Formula  Symmetry  System  Functional  Remark  Result
silicon(IV) oxide (SiO₂)  P2₁3  +2.4% uniaxial deformation along [110]  PBEsol  doubtful  directional harmonic mean hole mass ⟨1/m_h*⟩⁻¹ 1.991 m_0
Al1 In1 N3 Sc1  Cm  -  r2SCAN+rVV10  doubtful  directional harmonic mean hole mass ⟨1/m_h*⟩⁻¹ 0.658 m_0
O8 P2 Zn3  C2/c  -2.4% uniaxial deformation along [001]  PBE  doubtful  directional harmonic mean hole mass ⟨1/m_h*⟩⁻¹ 3.572 m_0
ordered Ga₀.₅Al₀.₅N  Cm  +1% [010] uniaxial strain, lateral dimensions fixed  LDA  -  directional harmonic mean hole mass ⟨1/m_h*⟩⁻¹ 0.590 m_0
SiBr4  P21/c  +1.5% biaxial strain in the (100) plane, other dimensions held  rev-vdW-DF2  -  directional harmonic mean hole mass ⟨1/m_h*⟩⁻¹ 2.319 m_0; total energy per atom referenced to zero strain 0.115 meV per atom; mean in-plane stress (negative in compression) 0.254 GPa
Be3 Mg1 O4  Pm  -  PBEsol  doubtful  directional harmonic mean hole mass ⟨1/m_h*⟩⁻¹ 2.352 m_0
GeSiO4  P21  -  PBEsol  -  directional harmonic mean hole mass ⟨1/m_h*⟩⁻¹ 2.365 m_0
tetragonal SrSnO3  I4/mcm  -  PBE  doubtful  directional harmonic mean hole mass ⟨1/m_h*⟩⁻¹ 1.964 m_0
In2Ga3AlAs6  P1  +2.4% biaxial strain in the (001) plane  r²SCAN  -  directional harmonic mean hole mass ⟨1/m_h*⟩⁻¹ 0.109 m_0; total energy per atom referenced to zero strain 12.67 meV per atom; mean in-plane stress (negative in compression) 3.389 GPa
ordered In₀.₅Al₀.₅Sb  P3m1  +2% uniaxial deformation along [112̄0]  r²SCAN  -  directional harmonic mean hole mass ⟨1/m_h*⟩⁻¹ 0.133 m_0; total energy per atom referenced to zero strain 2.810 meV per atom; uniaxial stress (tension positive) 1.384 GPa
tungstia (WO₃)  Cmcm  -2% uniaxial deformation along [100]  PBE  doubtful  directional harmonic mean hole mass ⟨1/m_h*⟩⁻¹ 1.656 m_0
potassium metaantimonate (KSbO₃)  R3̄  +6.75% [0001]/[112̄0] shear strain  PBE  doubtful  directional harmonic mean hole mass ⟨1/m_h*⟩⁻¹ 3.785 m_0
diantimony triselenide (Sb₂Se₃)  Pnma  -3% uniaxial deformation along [001]  PBE+D3(BJ)  -  directional harmonic mean hole mass ⟨1/m_h*⟩⁻¹ 0.350 m_0; total energy per atom referenced to zero strain 3.719 meV per atom; uniaxial stress (tension positive) -1.482 GPa
Al1 B1 Ga1 N3  P3m1  pressure: 3 GPa  PBE  -  directional harmonic mean hole mass ⟨1/m_h*⟩⁻¹ 0.675 m_0
Mg5 O7 Zn2  R3̄m  -0.75% uniaxial deformation along [112̄0]  PBEsol  -  directional harmonic mean hole mass ⟨1/m_h*⟩⁻¹ 1.352 m_0; total energy per atom referenced to zero strain 0.512 meV per atom; uniaxial stress (tension positive) -2.103 GPa
columbite-type tin(IV) oxide  -  -  PBE  doubtful  directional harmonic mean hole mass ⟨1/m_h*⟩⁻¹ 2.268 m_0